With r²SCAN+D3(BJ), we obtain for CO2 (Pa-3) (at 2 GPa) a conduction-band effective mass of 0.73 m_e. With GFN1-xTB (tight binding), we obtain for Cu₂MgCl₄ (Aem2) (under 2 GPa) a conduction-band effective mass of 0.64 m_e. With DFT-PBEsol, we obtain for NaHTe (P21/m) a conduction-band effective mass of 0.48 m_e. With DFT (r2SCAN), we obtain for Ba2LaTaO6 (R-3) (-1% biaxial strain in the (11-20) plane) (remark: doubtful: the cells may differ in a second way, such as a distortion that only some of them made, so their differences needn't come from the stated change) a conduction-band effective mass of 0.77 m_e. With rVV10, we obtain for C₃H₃IO₂ (Cmce) (under 2 GPa) a conduction-band effective mass of 1.85 m_e. Calculations on Na₂NiO₂ (Immm) ((100) plane strained biaxially by -1.5%) with DFT-PBEsol yield a conduction-band effective mass of 1.17 m_e. Calculations on NaNbO₃ (P4mm) (strained +5.4% in shear between [001] and [110]) with hybrid DFT (HSE06) yield a conduction-band effective mass of 0.51 m_e. With HSE06+D3(BJ), we obtain for YHCl₂ (P6₃/mmc) (+1% strain along [1-100], no Poisson relaxation) (remark: doubtful: the result may have an error that comes from the set-up or the analysis) a conduction-band effective mass of 0.97 m_e. Calculations on Cu₃NO₄ (P-3m1) with r²SCAN+D3(BJ) (remark: doubtful: the gap is so narrow that the bands may be inverted) yield a conduction-band effective mass of 0.67 m_e. Calculations on C₄H₇BrINTe₂ (Cc) (uniaxial strain ∥ [001]: -1%) with r²SCAN+SOC (remark: doubtful) yield a conduction-band effective mass of 3.51 m_e. With DFT (r2SCAN), we obtain for CsK2TlCl4 (P2/m) (+1.5% biaxial strain in the (010) plane) a conduction-band effective mass of 0.72 m_e. Calculations on KCNS (Pbcm) (uniaxial strain ∥ [100]: +3%) with DFT-PBEsol yield a conduction-band effective mass of 0.85 m_e. With DFT-PBEsol, we obtain for Ba₄Sb₂S (I4/mmm) a conduction-band effective mass of 0.26 m_e. Calculations on Zn₅CdS₂Se₄ (P1) with mBJ yield a conduction-band effective mass of 0.21 m_e. Calculations on Ca₄NiSe₅ (R-3m) with DFT-PBEsol yield a conduction-band effective mass of 1.67 m_e. With hybrid DFT (HSE06), we obtain for Fr3CuAg2Bi2 (C2/m) a conduction-band effective mass of 0.17 m_e.